Calculated properties

r²SCAN predicts that a (101)-oriented Co$_2$Ge$_2$Sr surface (space group I4/mmm, #139) (Ge-terminated, with Co beneath) has a surface energy of 1.29 J/m2.

r²SCAN gives a (010)-oriented NdP$_5$ surface (space group P2$_1$/m, #11) (terminated by a half-occupied layer of NdP, with P beneath) a surface energy of 0.90 J/m2.

r²SCAN gives the (100) surface of ZrHg3 (space group Pm-3m) (ending in half a plane of Hg over ZrHg) a surface energy of 1.01 J/m2.

r2SCAN+rVV10 gives a (100)-oriented Sc$_2$Te$_4$Y surface (space group C2/m, #12) (terminated by a half-occupied layer of Y, with Te beneath) a surface energy of 0.86 J/m2.